Computed values

crystal; space group; case; functional; result
ordered In0.25Ga0.75Se0.75S0.25; P3m1, No. 156; +4.5% strain applied along the [1-100] axis; PBE+D3(BJ); "a-axis lattice constant 3.908 angstrom; c-axis length 15.74 angstrom; mass density 4.862 g/cm³; average nearest-neighbor distance 2.490 angstrom; shortest S–X distance (X in the first shell) 2.407 angstrom; maximum first-shell S–neighbour separation r_max 2.468 angstrom"
ZnSn3O4; I4mm, No. 107; +2% strain applied along the [001] axis; PBE+D3(BJ); electron effective mass 0.36 m_0